Simulation summary

compound; case; functional; Al Bader charge (one atom, 2.8 Å from the defect center) [e]; q_Bader(O) averaged over 2 atoms 3.0 Å from the defect center [e]; Bader charge of one O atom 3.2 Å from the defect center (lower value of the 2 types at that distance) [e]; q_Bader(O) for one atom 3.2 Å from the defect center (higher of 2 distinct values at this distance) [e]; q_Bader(Al) averaged over 2 atoms 3.6 Å from the defect center [e]
alpha-aluminum(III) oxide; gallium–magnesium complex (Ga(Al)–Mg(Al)), q = -1; DFT-r2SCAN; 2.52; -1.65; -1.66; -1.58; 2.52